Calculated properties

Calculations on HfO2 in the monoclinic P21/c structure with 3.12% O-site vacancies, uncompensated (clamping: polar-phase (001) plane at +2% biaxial strain, orientation: lowest in energy for this phase, cell: Hf32O62) with r2SCAN meta-GGA (remark: not checked against measurements) yield a calculated energy gap (counting any defect levels) of 1.43 eV.
Calculations on a wurtzite-type Zn0.67Mg0.33O(0001) capacitor with C-terminated TaC(111) electrodes at zero bias (monodomain ordered-alloy ferroelectric (zigzag minority-cation chains) 8 cation layers thick, B1 TaC constrained to its in-plane lattice, abrupt interfaces) with PBEsol on r²SCAN+rVV10 geometries (remark: the same calculation in r2SCAN+rVV10 missed its lab check; a band edge is near the Fermi level in r2SCAN+rVV10, so carriers may spill into the film; includes any change in the interface's bonding) yield a ΔΦ_B for electrons (P away from electrode − P toward electrode) of -1.70 eV.
With LAK on r²SCAN geometries, we obtain for an In atom (bonded to 5 O; 3.19 Å from the defect) at interstitial H (charge -1; as a hydroxyl; nearest metals Zn at 2.6 Å, Zn at 2.7 Å, Zn at 2.9 Å, Ga at 3.0 Å and In at 3.2 Å) in amorphous 1:3:6 indium-gallium-zinc oxide (remark: such values missed their lab check, which had only other elements; a learned potential made the glass; it may ionize in a larger cell; metals trap two of the electrons, and in HSE06 such forms are almost never as stable as charge +1; the sign means little, as η is near 1) a nuclear quadrupole interaction constant C_Q(¹¹⁵In) of 121 MHz.
With r²SCAN on HSE06 geometries, we obtain for Bi(Ge)-C(Ge) in alpha-Ge (at the measured lattice, charge 0, spin 1/2, about C3v symmetry, nucleus: C with 3 Ge at 2.03 to 2.04 Å and 1 Bi at 2.56 Å, part of the defect and with the most spin) an integrated spin magnetization in the atom's Voronoi volume of 0.354 electrons.
With r2SCAN meta-GGA, we obtain for B(C)-S(C) in 4H-SiC (4H phase, +1 charge state, occupying two C sites, one coordinated by 4 Si at 1.89 Å and the other by 4 Si at 1.88–1.90 Å) a mean QTAIM charge q(C) of 6 atoms 4.1 Å from the centre of the defect of -2.73 e, a Si Bader charge (one atom, 4.5 Å from the defect center) of 2.73 e, a C Bader charge (one atom, 4.5 Å from the defect center) of -2.73 e and a C Bader charge (one atom, 4.7 Å from the defect center) of -2.73 e.
Calculations on the band of the Ge-H stretch of GeH bonded to Ge and two Si (one mode per cell) at the reacting site before the step Br* + H* → HBr(g) (at the two atoms of one dimer (Ge-Br and Ge-H)) on Si(001)-2×1 with adsorbed H on all spectator sites (2.4 nm² supercell) with DFT (PBEsol) yield a harmonic vibrational frequency of 2025 cm^-1.
With optB88-vdW, we obtain for BN [P63/mmc] (layered hexagonal structure, in shear on (0001) along [1-100], other stresses relaxed) (remark: not checked against measurements) a critical engineering shear strain at the stress peak of 8.8 %.
Calculations on a substitutional fluorine impurity (F_O) in low-density (5.24 g cm⁻³) amorphous InGaZnO4 (O position with first-shell Ga at 1.86, 1.90 Å and Zn at 2.03, 2.27 Å in the undefected host, E_F at the CB minimum, (1/2)F2 and (1/2)O2 as energy references) with r2SCAN meta-GGA (remark: a learned potential made the glass; not checked against measurements; one site in one model; includes a lasting rearrangement of the glass) yield a defect formation energy E^f[X^q] for q = +1 of -0.43 eV.
With PBEsol + non-self-consistent spin-orbit coupling on rescaled r²SCAN geometries, we obtain for a freestanding 1.19-nm-thick (111)-oriented thin film of Au [Fm-3m] (slab of 5 atomic layers, ordered N adlayer (6.8 atoms/nm²) on the top surface, 300 K, transport along [1-21]) (remark: not checked against measurements) a ballistic conductance per unit width at E − E_F = -0.2 eV of 9.89 G₀/nm, a ballistic conductance per unit width at E − E_F = -0.1 eV of 9.81 G₀/nm, a ballistic conductance per unit width at E − E_F = +0.1 eV of 8.67 G₀/nm and a ballistic conductance per unit width at E − E_F = +0.2 eV of 8.34 G₀/nm.
With rev-vdW-DF2//r²SCAN+rVV10, we obtain for the etch step (*N)2(*NH)SiCl + HF(g) + H2O(g) → (*N)2SiClF···*NH2 + H2O(g) (HF adding across the Si-N back bond (to *NH), with H2O as the proton's relay) on β-Si3N4(0001) (NH2: 6.0 nm⁻², NH: 6.0 nm⁻²) (1.50 nm² supercell) (remark: not checked against measurements; includes a rearrangement after desorption; other bonds change too) an energy required to desorb the volatile reaction product of -1.05 eV.
Calculations on the point defect Be(In) in zinc blende InP [F-43m] (charge -1, atom: In with 4 P at 2.56 to 2.58 Å, 4.1 Å from the defect) with r2SCAN meta-GGA yield a ground-state q_Bader(In) of 0.81 e and a change in In Bader charge relative to the perfect crystal of -0.01 e.
Calculations on F on O's site in cubic Y2O3 [Ia-3] (net spin 1 μB at charge 0 and 0 μB at charge -1, in a metastable form at charge 0) with DD-r²SCAN (remark: it has rearranged away from the named sites; such values missed their lab check) yield a vertical emission energy for radiative electron capture at charge state 0 of 0.52 eV and a vertical photoionisation energy for electron release from charge state -1 of 2.21 eV.
With PBEsol (partly with r²SCAN force constants) + T-matrix and Boltzmann transport, we obtain for the point defect S(Sb) in cubic GaSb (defect charge +1, concentration 1e20 cm⁻³, carrier-phonon scattering not included) (remark: the same calculation in r2SCAN missed its lab check on dopants that give free carriers; the defect's scattering is probably a little low; the host's gap nearly or wholly closes in this functional) a LTC at 300 K with a 20 nm boundary MFP of 3.40 W/m-K, a LTC at 300 K with a 100 nm boundary MFP of 6.98 W/m-K and a LTC at 300 K with a 1000 nm boundary MFP of 13.9 W/m-K.
Calculations on an O atom (bonded to 3 Ga; 2.83 Å from the defect) at an O vacancy with one H 3.9 Å away (charge -1; as H on metal; the missing O was bonded to 1 In, 2 Ga and 1 Zn; the metals nearest to the vacant site are Zn at 1.5 Å, Ga at 1.8 Å, Ga at 2.1 Å, Zn at 2.6 Å and In at 3.6 Å) in amorphous In-Ga-Zn oxide (In:Ga:Zn = 2:3:1) with r2SCAN meta-GGA (remark: not checked against measurements; a learned potential made the glass; metals trap two of the electrons, and in HSE06 such forms are almost never as stable as charge +1; without the cell's charged background, about 0.2 eV higher per unit of positive charge; with the core hole its sign may differ) yield an initial-state contribution to the O 1s binding energy shift from the average over O atoms in the defect-free film of 0.49 eV and an O 1s binding energy shift in the initial-state approximation, relative to the same atom without the defect of 0.28 eV.
With PBEsol on r²SCAN geometries, we obtain for vacancy-assisted Mn migration in Al3 Ti1 [I4/mmm] (initial configuration Mn on Al site plus V(Al), ground-state pair has Mn shifted to the Ti site) (remark: the same calculation in r2SCAN missed its lab check; a lower, disordered structure isn't counted; an upper bound) a diffusion activation energy at constant vacancy concentration of 0.73 eV.
With optB88-vdW//rev-vdW-DF2, we obtain for MoF6(ads) → MoF5(ads) + F(ads) on MoSi2(112) (tetragonal, Si termination, H precoverage 7.3 nm⁻²) (1.24 nm² surface supercell) (remark: the same calculation in rev-vdW-DF2 missed its lab check on clean surfaces' barriers; the layer rearranges into a higher form than its reference, and a lower one may exist; a ligand has nearly left the adsorbed molecule; the surface itself rearranges; the saddle is mainly another motion than the bond's breaking) a forward activation barrier from the adsorbed reactant of 0.35 eV.
Calculations on the point defect Se(O) in O3 W1 [P21/c] (site 4e (2 × W, mean bond length 1.97 Å)) with r²SCAN with HSE06 band edges (remark: a lower state may be missing; not converged with the cell's size; the host's gap is unsure) yield a (+2/0) CTL above the VBM of 2.40 eV and a (+2/0) CTL below the CBM of 0.71 eV.
Calculations on a Ga atom (bonded to 4 O at 1.85 to 1.90 Å) in amorphous In-Ga-Zn oxide (In:Ga:Zn = 5:1:6) (defect-free, quenched sample 5) with HSE06 on r²SCAN geometries (remark: such values missed their lab check; a learned potential made the glass; the sign means little, as η is near 1) yield a ⁷¹Ga C_Q of 25.9 MHz.
Calculations on *CH2CHCCH → *CH2CHCC + *H on the Si/Ti-terminated Ti5Si3(0001) facet with RPBE//rev-vdW-DF2 (remark: the program warned about an electronic state) yield a forward activation barrier from the adsorbed reactant of 1.51 eV and a transition-state energy referenced to the vapor-phase reactant of -1.90 eV.
Calculations on a near-interfacial As vacancy in the HfO2/InAs(001) heterostructure (In-terminated substrate) (site 5.0 Å inside InAs from interface 1, where the upper (001) face of InAs, terminated by cations, meets HfO2, with 4 In nearest neighbours) with HSE06 hybrid DFT (remark: one site in one model) yield a total spin magnetization in charge state -1 of 0.00 μB and a shortest In-In distance across the vacancy in charge state -1 of 3.07 Å.
With r2SCAN meta-GGA, we obtain for Ag interstitial in a-Ni60Nb40 (largest interstitial voids as initial sites, relaxed, arithmetic mean over sites) (remark: a learned potential made the glass) a Bader charge of Ag at its equilibrium site of -0.57 e, a Bader atomic volume of Ag in the relaxed resting position of 16.6 Å^3, an Ag magmom, relaxed site of 0 μB and a relaxed NN distance around Ag of 2.52 Å.
With r²SCAN with half a core hole, we obtain for an O atom (neighbours Zn at 1.94 Å (which has 4 O), Zn at 2.00 Å (5 O), Zn at 2.04 Å (4 O), Zn at 2.17 Å (5 O)) in amorphous 2:1:3 indium-gallium-zinc oxide (non-defective cell, melt-quench realization 7, spectrum broadened by 1 eV, photon energies calibrated using the experimental ZnO peak) (remark: not checked against measurements; a learned potential made the glass) a maximum cross-section σ_max of the 1st of 4 O K-edge absorption peaks of 1.18 Mb, a cross section at the 2nd of 4 maxima in the O K-edge NEXAFS of 0.59 Mb, a σ_abs at the 3rd of 4 O K-edge peaks of 0.48 Mb and a photoabsorption cross-section σ at O K-edge peak 4 of 4 of 0.46 Mb.
With r²SCAN on r²SCAN+rVV10 geometries, we obtain for γ-InSe:P (R3m) with 6.25% of Se replaced by P (1.1 × 10^21 cm^-3) (3D bulk layered phase, charge-neutral ordered dopants, site bonded to 3 In, lower half of its layer along z, undoped r2SCAN+rVV10 cell, 3m dopant site, no spin-orbit) (remark: not checked against measurements; another form is close in energy, and other methods may prefer it) an energy of the VBM above the Fermi level for the undoped host at the same hole concentration, assuming rigid bands of 0.465 eV and a density of states at E_F with the host bands unperturbed and E_F shifted to give the same hole concentration of 4.1e+21 per eV per cm³.
Calculations on the ligand transfer F* + TiBr4 → Br* + TiFBr3, which hands Br to a top Ga atom (originally bonded to 3 F and 2 O) on fluorinated β-Ga2O3(010) with 11.6 F/nm² (surface unit cell of 1.37 nm²) with RPBE//r²SCAN+rVV10 (remark: r2SCAN+rVV10 missed its lab check on barriers; a higher saddle may lie on the way; the surface is metastable, as it has a lower form) yield a reaction barrier with respect to the adsorbed reactant of 0.20 eV, an E_TS − E_separated reactants of 0.28 eV and a reverse barrier from the adsorbed products of 0.05 eV.